wurtzite AlN co-doped with Mg (8.33% of cation sites) and Zr (8.33% of cation sites) ((0001) film at +3% biaxial strain, one quasi-random Al40Mg4Zr4N48 cell) was studied in r2SCAN+rVV10, where its effective coordination number of Al equals 4.0. Within r2SCAN+rVV10, rock salt AlN with Mg on 8.33% of the cation sites and Ge on 8.33% of the cation sites (stress-free, one quasi-random Al40Mg4Ge4N48 cell) is found to have an effective coordination number of Al of 6.0, an average bond length of Al of 2.025 angstrom, an effective coordination number of Ge of 5.9, an average bond length of Ge of 2.006 angstrom, an effective coordination number of Mg of 6.0 and an average bond length of Mg of 2.111 angstrom.